compound & symmetry & case & method & remark & result \\
\hline
the gas-phase dissociative electron attachment e⁻ + MoClBr2 → MoClBr + Br⁻ & - & - & ωB97M-V//ωB97X-D3(BJ) & not checked against measurements & thermodynamic threshold energy at 0 K -0.03 eV \\
pristine Mo(110) compared with an amorphous Si$_3$N$_4$ surface carrying 4.3 NH$_2$ and 4.3 NH groups per nm² & - & initial uptake of MoCl5 after the inhibitor pyrrole (100 Pa; a full layer wherever it stays), precursor at 10 Pa & transition-state theory on optB88-vdW//r2SCAN+rVV10 (no better than guessing on published processes) & r2SCAN+rVV10 missed its lab check on sticking probabilities; first steps on ideal surfaces, not a film's selectivity; one patch of a glass that a learned potential made; the limits are for a further step that takes 1 s or no time; the slab has a lower form; this approach missed its lab check on selectivity; uptake on Mo(110) is rough; uptake on Si3N4 is rough & lower bound on log10 of the ratio of uptake rates, Mo(110) to Si$_3$N$_4$, at 400 °C -4.6; lower bound on log10 of the ratio of uptake rates, Mo(110) to Si$_3$N$_4$, at 550 °C -6.6; upper limit of log10 of the uptake rate on Mo(110) over that on Si$_3$N$_4$ at 400 °C 0.0; upper limit of log10 of the uptake rate on Mo(110) over that on Si$_3$N$_4$ at 550 °C -2.0 \\
gas-phase reaction W(CO)5(NCMe) → W(CO)5 + MeCN & - & NCMe: acetonitrile & a collision-limit estimate on ωB97M(2)//PBE0-D3(BJ) & not checked against measurements & upper-bound log10 k(p→∞) at 200 °C, with k in s⁻¹ 1.5; upper-bound log10 k(p→∞) at 300 °C, with k in s⁻¹ 4.5; upper-bound log10 k(p→∞) at 400 °C, with k in s⁻¹ 6.5 \\
C substituting for Si at the coincidence interface of tetragonal WSi2(110) with Ti-terminated TiN(111) & - & one solute atom per 0.71 nm², matched at 4:9 surface cells, rotated by 0.2°, TiN strained by 1.2% and 0.4% & DFT-r2SCAN & this method missed its lab check; an idealized interface, with no sites tried inside the TiN; the conductor would break within itself first & Δ(2γ_int) per solute atom in the Rice-Wang model, solute on the WSi$_2$ fracture surface (negative = embrittling) 0.29 eV; W$_{sep}$(segregated) − W$_{sep}$(clean) per unit area, solute on the WSi$_2$ fracture surface 0.07 J m⁻² \\
H$_2$O on free-standing single-layer h-BN & - & coverage 0.74 per nm², intact & r2SCAN+rVV10 & not checked against measurements & adsorption energy (negative if bound) -0.15 eV \\
HfCp2Me2 adsorbed on hydroxylated monoclinic HfO2(-111), with 2.3 terminal OH and 2.3 bridging OH per nm² & - & coverage 0.76 per nm², intact & HSE06-D3//r2SCAN+rVV10 & not checked against measurements & adsorption energy (negative if bound) -1.38 eV \\
wurtzite beryllia & P6$_3$mc, #186 & averaged over directions & r2SCAN + Boltzmann transport (3- and 4-phonon scattering) & not checked against measurements & isotopically pure lattice thermal conductivity at 300 K 362 W/m-K \\
dried amorphous SiO$_2$ with 1.4 × 10¹⁴ free OH/cm² and strained, exposed surface Si & - & reaction GeH4 → GeH3* + H* (opening one of the surface's Si-O bonds), 1.45 nm² cell, gas at 10 Pa & transition-state theory on rev-vdW-DF2//r2SCAN+rVV10 & this method missed its lab check on sticking probabilities; one patch of a glass that a learned potential made; the product can fall back, so it assumes a further step that takes 1 s; the slab has a lower form & log10 of the net rate per site in s⁻¹ at 150 °C, ignoring competing reactions -3.3; log10 of the net rate per site in s⁻¹ at 250 °C, ignoring competing reactions -4.4; log10 of the net rate per site in s⁻¹ at 350 °C, ignoring competing reactions -5.6; log10 of the net rate per site in s⁻¹ at 450 °C, ignoring competing reactions -6.5 \\